PBEsol+D3 gives a sheet of alpha-MgCl2 (4-layer slab) an E_vac − E_CBM of 2.36 eV.
HSEsol predicts that CrPd4 [I4/m] (remark: not the ground state) has a DOS near E_F (about ±0.2 eV) of 0.647 states/eV per atom, a DOS spin polarization near E_F of 67.32 % and a maximum local spin moment of 3.654 μ_B.